DFT results

r2SCAN+rVV10 gives the reaction W(CO)6 → W(CO)5* + CO* (dissociative adsorption) on Re(0001) clean surface (periodic surface cell, 1.05 nm²) (remark: the saddle may be that of another motion) a d(W–C) at the TS (bond cleaved) of 2.24 Å and a lower bound on the imaginary frequency of the transition state of 35 cm⁻¹.